* TiRh2Al3 (110) surface (P4/mmm), 8.3 Å thick film: DFT-HSE06 (remark: doubtful: it includes the strain energy of another functional's geometry) specific surface energy 2.00 J m⁻²
* Ag2NiGaF8 (010) surface (Cmmm), 3.7 Å thick film: r2SCAN+rVV10 density of states within about 0.2 eV of the Fermi energy 0.304 states/eV per atom, maximum site-projected spin moment 1.495 μ_B
* VPt8 (110) surface (I4/mmm), 17.6 Å thick film: WC theoretical E_gap 0.00 eV
* Ti6C3O2 (110) surface (C2/m), 4.3 Å thick film: DFT-r2SCAN density of states within about 0.2 eV of the Fermi energy 0.679 states/eV per atom
* PtAuCuIn (I-4m2), (100) surface, 8.0 Å film: DFT-r2SCAN WF 4.42 eV
* USbTe (100) surface (P4/nmm), 4.2 Å thick film: DFT-PBEsol specific surface energy 0.82 J m⁻²
* CdAt2 (P-3m1), 2D form, N = 2 layers: HLE16 ionisation energy 7.37 eV
* HfMoSi (P31m), tungsten on the molybdenum site (W_{Mo}), 1 out of 9: DFT-PBEsol substitution energy E_sub 0.31 eV
* perovskite CsCaH3: PET-OMat-S+D3(BJ) (machine-learned potential) bulk modulus 25 GPa
* Ni5AuCu2In4 (P3m1), silver on the copper site (Ag_{Cu}) (next to 3 Au, 5 In and 6 Ni), 1 out of 6: DFT-HSE06 (remark: doubtful: it includes the strain energy of another functional's geometry) substitution energy E_sub 0.26 eV
* HfTaCN (P3m1): DFT-r2SCAN density of states within about 0.4 eV of the Fermi energy 0.182 states/eV per atom
* Cd4AtCl7 (P1): HISS+SOC CBM effective mass 0.43 m_0
* Ag2CuSnSe4 (I-42m), neutral Se-on-Sn antisite, 32-atom cell: HISS density of states within about 0.4 eV of the Fermi energy 0.407 states/eV per atom
* V2Co2Zn (P4/mbm): DFT-PBEsol C33 304.1 GPa, C44 78.72 GPa, polycrystalline Poisson's ratio ν (Hill average) 0.353, speed of sound (longitudinal, polycrystalline) 6.115 km/s, shear sound speed (polycrystalline) 2.912 km/s, elastic Debye temperature θD 426.1 K
* ordered In0.5Ga0.5AlO3 (R3m), magnesium on the gallium site (Mg_{Ga}), 1 out of 4: PET-OMat-S+D3(BJ) (machine-learned potential) substitution energy E_sub -0.36 eV
* TaAu5 (Amm2), neutral vacancy on the gold sublattice (V_{Au}) (site 2 of 5), 36-atom simulation cell: DFT-r2SCAN average outward displacement of the defect's nearest neighbors -0.062 Å, maximum atomic displacement in the host lattice 0.105 Å
* Hf2SnS6 (P-31m), 2D form, 1 monolayer: HSE12s theoretical E_gap 1.70 eV
* CdPSe2S, sheet: DFT-r2SCAN a-axis lattice constant 6.397 Å, b-axis lattice constant 11.30 Å, thickness between the outermost atoms 3.580 Å
* Ge6Si5C (Pm), neutral silicon-on-germanium antisite defect (Si_{Ge}) (site 5 of 6), 72-atom simulation cell: DFT-r2SCAN density of states within about 0.4 eV of the Fermi energy 0.053 states/eV per atom
* MgTaN2 (I41/amd): DFT-PBEsol density of states within about 0.4 eV of the Fermi energy 0.203 states/eV per atom
* A15 Nb3Au: DFT-PBEsol density of states within about 0.4 eV of the Fermi energy 1.162 states/eV per atom
* Fe4ZnGa (110) surface (C2/m), 7.0 Å thick film: BEEF-vdW magnetization M 1.55 μ_B/atom
* Mo2S3Te (C2/m), sheet, 2 layers: HSE06+D3 average distance from each atom to its closest neighbor 2.432 Å, thickness between the outermost atoms 10.16 Å, average interlayer spacing 6.929 Å
* mullite-type Bi2Al4O9: SevenNet-0+D3(BJ) (machine-learned potential) ΔHf -2.54 eV/atom
* Ba2Pd4SnSb3 (C222): DFT-r2SCAN a-axis lattice constant 6.696 Å, b-axis lattice constant 6.711 Å, c 10.88 Å
* Y3Sc2GaN6 (Cm), neutral scandium-on-yttrium antisite defect (Sc_{Y}) (site 2 of 3), vs. pure elements, 36 atoms/cell: r2SCAN+SOC defect formation energy -0.20 eV
* Nb2Co3Cu (R-3m), neutral vacancy on the cobalt sublattice (V_{Co}), 24-atom simulation cell: DFT-r2SCAN (remark: doubtful: the cells may be in different spin or electronic states, so their differences needn't come from the stated change) density of states within about 0.4 eV of the Fermi energy 0.987 states/eV per atom, M_tot per cell 20.52 μ_B
* SrY2O4 (I41/amd), potassium on the strontium site (K_{Sr}), 1 out of 4: SCAN+rVV10 M_tot per cell 1 μ_B, maximum site-projected spin moment 0.168 μ_B
* Li2TlI2Cl (I-42m): DFT-PBEsol theoretical E_gap 2.58 eV
* MgNi5, (010) surface slab, ~11 Å thick, outermost Ni replaced by Pt: mBEEF magnetization M 0.32 μ_B/atom
* MnFe2Co3 (Cmmm): DFT-PBEsol density of states within about 0.2 eV of the Fermi energy 1.230 states/eV per atom, spin polarization near EF -13.43 %, maximum site-projected spin moment 2.567 μ_B
* RuO2 (P42/mnm), Se substituting for O, 1 in 16: DFT-PBEsol density of states within about 0.4 eV of the Fermi energy 0.634 states/eV per atom